Calculated properties

We ran B1WC on CdIn2GeSb2As2 in Fmm2 and found that its energy of mixing from CdIn2GeAs4 and CdIn2GeSb4 in the I-42m structure is 24.28 meV/atom.

We ran HSE06 hybrid DFT on CdIn2GeSb3As in Cm and found that its energy of mixing from CdIn2GeAs4 and CdIn2GeSb4 in the I-42m structure is 11.57 meV/atom.